First-principles data

crystal; space group; case; method; remark; result
hcp calcium metal; -; (10-11) surface orientation, in-plane transport direction orthogonal to [-12-10], no grain boundaries, purely diffuse surface scattering; r²SCAN + a Boltzmann size-effect model; not checked against measurements; "electrical resistivity at T = 295 K for a square cross-section interconnect line with 5 nm width 37.0 uOhm cm; electrical resistivity at T = 295 K for a square cross-section interconnect line with 10 nm width 22.3 uOhm cm; electrical resistivity at T = 295 K for a square cross-section interconnect line with 20 nm width 14.7 uOhm cm"
the second transition state in the aqueous cleavage of the Al-O bond of Al(OH)2(H2O)-OSi(OH)3 (a cluster model of a silicate of Al) by Cl⁻; -; "3 further explicit waters, etchant at 1 mol/L, a path on which the metal first binds the new group; at this point: Al-O breaks"; B3LYP-D4/C-PCM; -; "interatomic distance r(Al-O) for the bond to the departing group 2.355 Å; imag. freq. (abs. value) 77 1/cm"
pristine Ru(0001) surface; -; "reaction NMe2* + H* → HNMe2 (ligand's removal by adsorbed hydrogen; following HNMe2 → NMe2* + H*), cell cross-section 1.01 nm² parallel to the surface"; transition-state theory on rev-vdW-DF2//r²SCAN+rVV10; "not checked against measurements; the products lie above the transition state"; "base-10 logarithm of the barrier-crossing rate constant in s⁻¹ at 100 °C -3.6; base-10 logarithm of the barrier-crossing rate constant in s⁻¹ at 200 °C 0.2; base-10 logarithm of the barrier-crossing rate constant in s⁻¹ at 300 °C 2.6; base-10 logarithm of the barrier-crossing rate constant in s⁻¹ at 400 °C 4.3"
alpha-ThSi2-type lanthanum disilicide; -; -; RPBE + Boltzmann transport; the same calculation in r2SCAN missed its lab check; "phonon-limited electrical resistivity along a at 295 K 25.2 uOhm cm; electron-phonon resistivity at 295 K along [001] 24.8 uOhm cm; direction-averaged phonon-limited resistivity at 295 K 25.1 uOhm cm"
ScAl7N8; Cm, no. 8; W-for-Al substitution, chemically ordered alloy, 2a site, 4 N neighbors, mean bond length 1.91 Å; r2SCAN meta-GGA; -; "Bader charge on W for defect charge state q = +3 2.56 e; Bader charge on W for defect charge state q = +2 2.28 e; Bader charge on W for defect charge state q = +1 1.97 e; Bader charge on W for defect charge state q = -1 1.13 e; Bader charge on W for defect charge state q = -2 0.70 e"
Si adatom on the MnP-type PdSi(011) surface with Si termination; -; unreconstructed surface, lowest-energy termination; GGA-PBEsol; "not checked against measurements; this ideal face wouldn't be stable in equilibrium"; ΔEf^eff vs. stoichiometric bulk at 300 °C 0.21 eV
La2PI2; P-3m1, no. 164; r²SCAN geometry; LAK; without dispersion, so weakly bound layers or chains may lie too far apart; "ρλ along the a axis at constant λ 25.6 ×10⁻¹⁶ Ω m²; (ρ₀λ)_c, constant mean free path 1810 ×10⁻¹⁶ Ω m²; ρ0λ from the directionally averaged conductivity in the constant-mean-free-path approximation 38.1 ×10⁻¹⁶ Ω m²"
atomic C on the Si-terminated C54-TiSi2(111) surface; -; axes a < b < c, 1.5 C atoms/nm², most stable site; rev-vdW-DF2; "the clean surface is partly reconstructed; a host atom moved far off its site"; "lowest of the three C normal-mode frequencies in a rigid host 379 1/cm; wavenumber ν̃ of the second highest of three localised carbon vibrations in a static lattice 553 1/cm; highest of the three C normal-mode frequencies in a rigid host 713 1/cm"